formula; case; functional; remark; net Ru GPC at 100 °C [atoms/nm²]; net Ru GPC at 200 °C [atoms/nm²]; net Ru GPC at 300 °C [atoms/nm²]
thermal ALD Ru on Ru(10-11), pulse sequence Ru(EtCp)2 → N2H4; doses: 10 Pa for 2 s then 100 Pa for 10 s, with 5 s purges; a mean-field microkinetic model on rev-vdW-DF2 (worse than guessing on published processes); "this model missed its lab check; the model has no sink for the precursor's carbon, so any that stays limits growth; no growth of Ru, with solid C favoured; that may be false, as this functional puts deposition too far uphill"; 0.00; 0.00; 0.048